We ran r²SCAN on the point defect Cd_In (next to 3 As and 1 Sb) in InAlSbAs in P3m1 (1 out of 9) and found that its cell parameter a is 4.289 Å, its c is 21.58 Å, its average bond length at the dopant site (4 nearest neighbors) is 2.672 Å and its volume change per atom is -0.840 %. We ran HSE06@PBE on ordered Sn0.25Si0.75 (11-20) in R3m (8.1 Å film with H-terminated surfaces) and found that its theoretical minimum direct band gap is 1.757 eV. We ran LDA on CsNaK2Cl4 in Amm2 (remark: doubtful) and found that its directionally averaged hole effective mass (harmonic mean) is 2.834 m0. When the (100) surface of CoNiSi4 in C2/m (18.5 Å film) is calculated with PBE (remark: doubtful: it includes the strain energy of another functional's geometry), the specific surface energy is 1.3 J m⁻². When an atomically thin sheet of ScAsSeTe2 is calculated with HSEsol, the theoretical E_gap is 0.7 eV. When europium sulfide (001) in Fm-3m (11.4 Å thick) is calculated with LDA (remark: doubtful), the density of states within about 0.2 eV of the Fermi energy is 0.899 states/eV per atom and the spin polarization ratio near the Fermi energy is 81.02 %. We ran r²SCAN on WAsI in Pm and found that its density of states within about 0.4 eV of the Fermi energy is 0.449 states/eV per atom. When the neutral point defect V_P in Al2NP in R3m (28 atoms/cell) is calculated with PBE, the mean outward relaxation of the nearest neighbours around the defect is -0.226 Å and the greatest distance moved by any host atom is 0.357 Å.